Computed values

r2SCAN+rVV10 run on pristine Ru(0001), reaction MeSH → CH3S* + H* (by C-H scission; MeSH = methanethiol), 1.01 nm² cell (remark: not checked against measurements) finished: energy of the adsorbed products relative to the separated reactants, with surface annealing = -2.11 eV